| Formula | Case | Functional | Remark | Result |
|---|---|---|---|---|
| free pair of neutral potassium and tantalum atoms | lowest electronic state found, relative to the separate atoms | scalar-relativistic r2SCAN | not checked against measurements; lacks spin-orbit coupling, which matters here | interaction potential at an internuclear distance of 2.8 Å -0.663 eV |
| an isolated pair of neutral C and K atoms | lowest electronic state found, relative to the separate atoms | scalar-relativistic r2SCAN | not checked against measurements | interaction potential at an internuclear distance of 0.35 Å 790.4 eV; interaction potential at an internuclear distance of 0.4 Å 569.4 eV; interaction potential at an internuclear distance of 0.45 Å 425.5 eV; interaction potential at an internuclear distance of 0.5 Å 327.9 eV; interaction potential at an internuclear distance of 0.6 Å 203.2 eV; interaction potential at an internuclear distance of 0.7 Å 122.8 eV |
| free pair of neutral aluminum and platinum atoms | lowest electronic state found, relative to the separate atoms | scalar-relativistic PBE0 | not checked against measurements; lacks spin-orbit coupling, which matters here | interaction potential at an internuclear distance of 0.9 Å 184.1 eV; interaction potential at an internuclear distance of 1 Å 116.3 eV; interaction potential at an internuclear distance of 1.1 Å 72.12 eV; interaction potential at an internuclear distance of 1.2 Å 44.36 eV; interaction potential at an internuclear distance of 1.3 Å 26.72 eV; interaction potential at an internuclear distance of 1.4 Å 15.36 eV |
| free pair of neutral iron and cobalt atoms | lowest electronic state found, relative to the separate atoms | scalar-relativistic Hartree-Fock | not checked against measurements | interaction potential at an internuclear distance of 0.6 Å 577.3 eV; interaction potential at an internuclear distance of 0.7 Å 317.3 eV; interaction potential at an internuclear distance of 0.8 Å 185.6 eV; interaction potential at an internuclear distance of 0.9 Å 112.1 eV; interaction potential at an internuclear distance of 1 Å 69.59 eV; interaction potential at an internuclear distance of 1.1 Å 45.59 eV |
| free pair of neutral ruthenium and bismuth atoms | lowest electronic state found, relative to the separate atoms | scalar-relativistic MP2 | not checked against measurements | interaction potential at an internuclear distance of 1 Å 311.6 eV; interaction potential at an internuclear distance of 1.1 Å 202.6 eV |
| free pair of neutral carbon and iodine atoms | lowest electronic state found, relative to the separate atoms | scalar-relativistic MP2 | not checked against measurements | interaction potential at an internuclear distance of 1.1 Å 40.84 eV; interaction potential at an internuclear distance of 1.2 Å 24.49 eV; interaction potential at an internuclear distance of 1.3 Å 13.76 eV; interaction potential at an internuclear distance of 1.4 Å 6.878 eV; interaction potential at an internuclear distance of 1.5 Å 2.563 eV; interaction potential at an internuclear distance of 1.6 Å -0.064 eV |
| free pair of neutral lithium and chlorine atoms | lowest electronic state found, relative to the separate atoms | scalar-relativistic r2SCAN | not checked against measurements | interaction potential at an internuclear distance of 0.05 Å 10454.7 eV; interaction potential at an internuclear distance of 0.07 Å 6681.1 eV; interaction potential at an internuclear distance of 0.1 Å 3984.5 eV; interaction potential at an internuclear distance of 0.125 Å 2810.2 eV; interaction potential at an internuclear distance of 0.15 Å 2085.2 eV; interaction potential at an internuclear distance of 0.2 Å 1279.0 eV |
| an isolated pair of neutral Sc and Fe atoms | lowest electronic state found, relative to the separate atoms | scalar-relativistic r2SCAN | not checked against measurements | interaction potential at an internuclear distance of 0.2 Å 10225.3 eV; interaction potential at an internuclear distance of 0.25 Å 6319.7 eV; interaction potential at an internuclear distance of 0.3 Å 4052.5 eV; interaction potential at an internuclear distance of 0.35 Å 2712.3 eV; interaction potential at an internuclear distance of 0.4 Å 1896.4 eV; interaction potential at an internuclear distance of 0.45 Å 1379.3 eV |
| free pair of neutral lithium and oxygen atoms | lowest electronic state found, relative to the separate atoms | scalar-relativistic r2SCAN | not checked against measurements | interaction potential at an internuclear distance of 0.05 Å 5099.0 eV; interaction potential at an internuclear distance of 0.07 Å 3283.9 eV; interaction potential at an internuclear distance of 0.1 Å 1995.5 eV; interaction potential at an internuclear distance of 0.125 Å 1426.5 eV; interaction potential at an internuclear distance of 0.15 Å 1062.0 eV; interaction potential at an internuclear distance of 0.2 Å 630.9 eV |
| free pair of neutral nitrogen and arsenic atoms | lowest electronic state found, relative to the separate atoms | scalar-relativistic PBE0 | not checked against measurements | interaction potential at an internuclear distance of 0.4 Å 920.3 eV; interaction potential at an internuclear distance of 0.45 Å 654.7 eV; interaction potential at an internuclear distance of 0.5 Å 477.0 eV; interaction potential at an internuclear distance of 0.6 Å 269.2 eV; interaction potential at an internuclear distance of 0.7 Å 162.2 eV; interaction potential at an internuclear distance of 0.8 Å 99.42 eV |
| an isolated pair of neutral Ca and Cd atoms | lowest electronic state found, relative to the separate atoms | scalar-relativistic Hartree-Fock | not checked against measurements | interaction potential at an internuclear distance of 3.25 Å 0.341 eV |
| free pair of neutral fluorine and rhenium atoms | lowest electronic state found, relative to the separate atoms | scalar-relativistic MP2 | not checked against measurements | interaction potential at an internuclear distance of 0.6 Å 529.3 eV; interaction potential at an internuclear distance of 0.7 Å 290.7 eV |
| an isolated pair of neutral Cl and Zn atoms | lowest electronic state found, relative to the separate atoms | scalar-relativistic Hartree-Fock | not checked against measurements | interaction potential at an internuclear distance of 0.5 Å 992.2 eV; interaction potential at an internuclear distance of 0.6 Å 544.5 eV; interaction potential at an internuclear distance of 0.7 Å 302.4 eV; interaction potential at an internuclear distance of 0.8 Å 178.2 eV; interaction potential at an internuclear distance of 0.9 Å 111.2 eV; interaction potential at an internuclear distance of 1 Å 72.09 eV |
| free pair of neutral argon and bismuth atoms | lowest electronic state found, relative to the separate atoms | scalar-relativistic PBE0 | not checked against measurements | interaction potential at an internuclear distance of 0.7 Å 728.5 eV; interaction potential at an internuclear distance of 0.8 Å 449.5 eV; interaction potential at an internuclear distance of 0.9 Å 289.5 eV |
| free pair of neutral xenon and bismuth atoms | lowest electronic state found, relative to the separate atoms | scalar-relativistic r2SCAN | not checked against measurements | interaction potential at an internuclear distance of 0.9 Å 628.8 eV; interaction potential at an internuclear distance of 1 Å 404.4 eV; interaction potential at an internuclear distance of 1.1 Å 265.4 eV |
| free pair of neutral germanium and lead atoms | lowest electronic state found, relative to the separate atoms | scalar-relativistic Hartree-Fock | not checked against measurements; lacks spin-orbit coupling, which matters here | interaction potential at an internuclear distance of 1.1 Å 139.8 eV; interaction potential at an internuclear distance of 1.2 Å 89.02 eV; interaction potential at an internuclear distance of 1.3 Å 57.56 eV; interaction potential at an internuclear distance of 1.4 Å 37.65 eV; interaction potential at an internuclear distance of 1.5 Å 24.81 eV; interaction potential at an internuclear distance of 1.6 Å 16.41 eV |
| free pair of neutral rhenium and platinum atoms | lowest electronic state found, relative to the separate atoms | scalar-relativistic MP2 | not checked against measurements; lacks spin-orbit coupling, which matters here | interaction potential at an internuclear distance of 1.1 Å 186.6 eV; interaction potential at an internuclear distance of 1.2 Å 114.3 eV; interaction potential at an internuclear distance of 1.3 Å 69.53 eV; interaction potential at an internuclear distance of 1.4 Å 41.37 eV; interaction potential at an internuclear distance of 1.5 Å 23.76 eV; interaction potential at an internuclear distance of 1.6 Å 12.84 eV |
| free pair of neutral phosphorus and molybdenum atoms | lowest electronic state found, relative to the separate atoms | scalar-relativistic LDA | not checked against measurements | interaction potential at an internuclear distance of 1.8 Å -3.189 eV; interaction potential at an internuclear distance of 2 Å -4.635 eV |
| free pair of neutral calcium and lanthanum atoms | lowest electronic state found, relative to the separate atoms | scalar-relativistic Hartree-Fock | not checked against measurements | interaction potential at an internuclear distance of 0.25 Å 11378.6 eV; interaction potential at an internuclear distance of 0.3 Å 7309.8 eV; interaction potential at an internuclear distance of 0.35 Å 4939.4 eV; interaction potential at an internuclear distance of 0.4 Å 3485.1 eV; interaction potential at an internuclear distance of 0.45 Å 2547.4 eV; interaction potential at an internuclear distance of 0.5 Å 1889.2 eV |
| an isolated pair of neutral He and Sr atoms | lowest electronic state found, relative to the separate atoms | scalar-relativistic CCSD(T) | not checked against measurements | interaction potential at an internuclear distance of 1.3 Å 9.074 eV; interaction potential at an internuclear distance of 1.4 Å 6.414 eV; interaction potential at an internuclear distance of 1.5 Å 4.541 eV; interaction potential at an internuclear distance of 1.6 Å 3.237 eV; interaction potential at an internuclear distance of 1.8 Å 1.718 eV; interaction potential at an internuclear distance of 2 Å 1.002 eV |
| an isolated pair of neutral H and He atoms | lowest electronic state found, relative to the separate atoms | scalar-relativistic LDA | not checked against measurements | interaction potential at an internuclear distance of 0.6 Å 5.813 eV; interaction potential at an internuclear distance of 0.7 Å 4.099 eV; interaction potential at an internuclear distance of 0.8 Å 2.979 eV; interaction potential at an internuclear distance of 0.9 Å 2.192 eV; interaction potential at an internuclear distance of 1 Å 1.616 eV; interaction potential at an internuclear distance of 1.1 Å 1.188 eV |
| free pair of neutral beryllium and platinum atoms | lowest electronic state found, relative to the separate atoms | scalar-relativistic CCSD(T) | not checked against measurements; lacks spin-orbit coupling, which matters here | interaction potential at an internuclear distance of 0.7 Å 165.1 eV; interaction potential at an internuclear distance of 0.8 Å 99.21 eV; interaction potential at an internuclear distance of 0.9 Å 60.17 eV; interaction potential at an internuclear distance of 1 Å 35.70 eV; interaction potential at an internuclear distance of 1.1 Å 20.48 eV; interaction potential at an internuclear distance of 1.2 Å 11.03 eV |
| free pair of neutral antimony and lead atoms | lowest electronic state found, relative to the separate atoms | scalar-relativistic r2SCAN | not checked against measurements | interaction potential at an internuclear distance of 0.9 Å 577.0 eV; interaction potential at an internuclear distance of 1 Å 366.4 eV; interaction potential at an internuclear distance of 1.1 Å 233.9 eV |
| an isolated pair of neutral Ni and La atoms | lowest electronic state found, relative to the separate atoms | scalar-relativistic LDA | not checked against measurements | interaction potential at an internuclear distance of 1.3 Å 25.82 eV; interaction potential at an internuclear distance of 1.4 Å 13.23 eV; interaction potential at an internuclear distance of 1.5 Å 5.395 eV; interaction potential at an internuclear distance of 1.6 Å 0.599 eV; interaction potential at an internuclear distance of 1.8 Å -3.967 eV; interaction potential at an internuclear distance of 2 Å -5.402 eV |
| free pair of neutral carbon and rubidium atoms | lowest electronic state found, relative to the separate atoms | scalar-relativistic LDA | not checked against measurements | interaction potential at an internuclear distance of 0.125 Å 10418.6 eV; interaction potential at an internuclear distance of 0.15 Å 7508.7 eV; interaction potential at an internuclear distance of 0.2 Å 4335.0 eV; interaction potential at an internuclear distance of 0.25 Å 2794.1 eV; interaction potential at an internuclear distance of 0.3 Å 1906.3 eV; interaction potential at an internuclear distance of 0.35 Å 1316.6 eV |
| free pair of neutral sodium and yttrium atoms | lowest electronic state found, relative to the separate atoms | scalar-relativistic PBE0 | not checked against measurements | interaction potential at an internuclear distance of 0.2 Å 8172.6 eV; interaction potential at an internuclear distance of 0.25 Å 5107.8 eV; interaction potential at an internuclear distance of 0.3 Å 3335.7 eV; interaction potential at an internuclear distance of 0.35 Å 2274.6 eV; interaction potential at an internuclear distance of 0.4 Å 1616.8 eV; interaction potential at an internuclear distance of 0.45 Å 1190.3 eV |
| free pair of neutral krypton and iridium atoms | lowest electronic state found, relative to the separate atoms | scalar-relativistic Hartree-Fock | not checked against measurements | interaction potential at an internuclear distance of 0.8 Å 595.6 eV; interaction potential at an internuclear distance of 0.9 Å 369.3 eV; interaction potential at an internuclear distance of 1 Å 232.3 eV |
| an isolated pair of neutral Mg and Pt atoms | lowest electronic state found, relative to the separate atoms | scalar-relativistic PBE0 | not checked against measurements | interaction potential at an internuclear distance of 0.25 Å 8843.9 eV; interaction potential at an internuclear distance of 0.3 Å 5652.5 eV; interaction potential at an internuclear distance of 0.35 Å 3798.3 eV; interaction potential at an internuclear distance of 0.4 Å 2653.3 eV; interaction potential at an internuclear distance of 0.45 Å 1896.3 eV; interaction potential at an internuclear distance of 0.5 Å 1376.3 eV |
| an isolated pair of neutral Ni and Bi atoms | lowest electronic state found, relative to the separate atoms | scalar-relativistic ωB97M-V | not checked against measurements | interaction potential at an internuclear distance of 0.35 Å 8184.3 eV; interaction potential at an internuclear distance of 0.4 Å 5617.9 eV; interaction potential at an internuclear distance of 0.45 Å 3981.5 eV; interaction potential at an internuclear distance of 0.5 Å 2867.2 eV; interaction potential at an internuclear distance of 0.6 Å 1518.3 eV; interaction potential at an internuclear distance of 0.7 Å 849.8 eV |
| free pair of neutral carbon and neon atoms | lowest electronic state found, relative to the separate atoms | scalar-relativistic MP2 | not checked against measurements | interaction potential at an internuclear distance of 2.2 Å 0.129 eV; interaction potential at an internuclear distance of 2.4 Å 0.048 eV |
| an isolated pair of neutral Mg and Y atoms | lowest electronic state found, relative to the separate atoms | scalar-relativistic Hartree-Fock | not checked against measurements | interaction potential at an internuclear distance of 1.1 Å 71.43 eV; interaction potential at an internuclear distance of 1.2 Å 50.44 eV; interaction potential at an internuclear distance of 1.3 Å 35.50 eV; interaction potential at an internuclear distance of 1.4 Å 25.25 eV; interaction potential at an internuclear distance of 1.5 Å 18.28 eV; interaction potential at an internuclear distance of 1.6 Å 13.36 eV |
| free pair of neutral strontium and niobium atoms | lowest electronic state found, relative to the separate atoms | scalar-relativistic PBE0 | not checked against measurements | interaction potential at an internuclear distance of 2.2 Å 0.768 eV; interaction potential at an internuclear distance of 2.4 Å -0.194 eV; interaction potential at an internuclear distance of 2.6 Å -0.679 eV |